First-principles data

Q: What does r2SCAN+rVV10 give for NbMoS2Se2 [P-6m2] (remark: without LO-TO splitting)?
A: The highest optical phonon frequency at Γ is 399 cm^-1.

Q: What does HSEsol give for CsLiMnTe2 [I-4m2] (ε_biax = +1.6% in the (001) plane) (remark: not the ground state; without LO-TO splitting)?
A: The highest optical phonon frequency at Γ is 309 cm^-1.

Q: What does PBEsol give for SbSeO [I4/mmm] (remark: without LO-TO splitting)?
A: The highest optical phonon frequency at Γ is 375 cm^-1.

Task: estimate the PBEsol result for NaIn3P2Te2 [P-4m2] (-3% biaxial strain in the (001) plane, other dimensions held) (remark: without LO-TO splitting).
Answer: highest optical phonon frequency at Γ 328 cm^-1

Q: What does CAM-B3LYP+SOC give for CsAgPo [P4/nmm] (ε_biax = +2% in the (001) plane) (remark: without LO-TO splitting)?
A: The highest optical phonon frequency at Γ is 79 cm^-1.

Q: What does r2SCAN give for strontium indate [Pnma] (uniaxial strain ε = -1.2% along [001]) (remark: without LO-TO splitting)?
A: The highest optical phonon frequency at Γ is 618 cm^-1.

Task: estimate the r2SCAN result for CsRbCaFI3 [Imm2] (remark: without LO-TO splitting).
Answer: highest optical phonon frequency at Γ 344 cm^-1

Task: estimate the r2SCAN+D3(BJ) result for LiCuHfBr6 [R3] (remark: without LO-TO splitting).
Answer: highest optical phonon frequency at Γ 253 cm^-1

Task: estimate the SevenNet-l3i5+D3(BJ) (machine-learned potential) result for AlSeF [C2/m] (remark: without LO-TO splitting).
Answer: highest optical phonon frequency at Γ 609 cm^-1

Task: estimate the r2SCAN result for PbCd2ZnSe4 [Pm] (ε_biax = -2.4% in the (001) plane) (remark: without LO-TO splitting).
Answer: highest optical phonon frequency at Γ 213 cm^-1

Q: What does PET-OMAD-S (machine-learned potential) give for Ga4AlN4As [R3m] (remark: without LO-TO splitting)?
A: The highest optical phonon frequency at Γ is 659 cm^-1.

Q: What does HISS give for SrCoS2O8 [C2/m] (remark: without LO-TO splitting)?
A: The highest optical phonon frequency at Γ is 1304 cm^-1.